{"compound": "Mg-doped monoclinic Hf0.5Zr0.5O2 (P21/c) with Mg on 3.12% of cation sites and charge-compensating vacancies on 1.56% of O sites", "system": "clamped to the polar phase's (001) plane at +2% biaxial strain, in its own lowest orientation, one quasi-random Zr16Hf15MgO63 cell", "method": "r²SCAN+rVV10", "mean net Bader charge of Mg [e]": 1.77, "mean net Bader charge of Hf [e]": 2.72, "mean net Bader charge of Zr [e]": 2.68, "mean net Bader charge of O [e]": -1.36}
{"compound": "ZrO2 in the tetragonal P42/nmc structure with Mg replacing 3.12% of the cations, charge-balanced by vacancies on 1.56% of the O sites", "system": "clamped to the polar phase's (001) plane at -2% biaxial strain, in its own lowest orientation, one quasi-random Zr31MgO63 cell", "method": "r²SCAN+rVV10", "mean net Bader charge of Mg [e]": 1.77, "mean net Bader charge of Zr [e]": 2.69, "mean net Bader charge of O [e]": -1.35}